- monoclinic hafnium oxide, Ti_Hf-Li_i pair, charge 0, spin 1/2, about C1 symmetry, nucleus: Hf with 7 O at 2.06 to 2.26 Å, 3.39 Å from the atom with the most spin: r2SCAN on HSE06 geometries Voronoi spin population of the atom 0.004 electrons